First-principles data

Crystal  Space group  System  Theory  Result
Si$_8$Ge$_6$SnC  No. 8  -  DFT-PBEsol  mean distance from Sn to its 4 nearest neighbours 2.543 Å; mean distance from C to its 4 nearest neighbours 2.080 Å
Hg  P63/mmc  (11-20) surface, 6.5 Å film  r2SCAN+D3(BJ)-ATM  ionization energy 4.79 eV
YInSc$_4$N$_6$  No. 65  neutral vacant nitrogen site (Vac$_{\mathrm{N}}$) (site 2 of 4), 24-atom supercell  DFT (LDA)  mean outward shift of the defect site's first shell of neighbours 0.024 Å; largest shift of a host atom 0.100 Å
Mg$_2$Zn$_3$Te$_5$  No. 160  -  r2SCAN+D4  volume 30.2 Å³ per atom